Calculated properties

compound  case  method  remark  result
hydroxylated β-Ga2O3(010) (5.8 terminal OH nm⁻², 5.8 bridging OH nm⁻²)  reaction O-H* + SiH2Cl2 → O-SiH2Cl* + HCl (first ligand exchange), calculated in a cell of 1.37 square nanometers  HSE06-D3(BJ)//r2SCAN+rVV10  not checked against measurements; other bonds change too  ΔE from infinitely separated reactants to infinitely separated products -0.25 eV; ΔE (separated reactants → adsorbed products, before desorption) -0.59 eV; desorption energy of the gaseous byproduct 0.34 eV
amorphous-phase In2O3  reaction In-O + H2S → In-SH + H-O of one molecule with one In-O bond, one typical site: 2.1 Å bond, attacked In with 5 O neighbors, leaving O with 4 In neighbors, angles to the bond 99°, 106° and 126°  PBE0-D3(BJ) on r2SCAN+rVV10 geometries  the same calculation in r2SCAN+rVV10 missed its lab check on reaction energies; a learned potential made the glass; other bonds change too; the search is unsure in glasses with a metal; includes a lasting rearrangement of the glass  ΔE_rxn (vs. free molecule + empty glass, negative = favourable) 2.34 eV